DFT results

1. Hf₀.₅Zr₀.₅O₂:Cr (Pca2₁, 12.5% cation-site substitution, 3.12% of O sites vacant for charge balance), zero stress, single Hf₁₄Zr₁₄Cr₄O₆₂ SQS cell, homogeneous polarization switching with polar and spacer layers interchanged: HSE06 on r2SCAN+rVV10 geometries (remark: not checked against measurements) ferroelectric switching energy barrier 24.8 meV per formula unit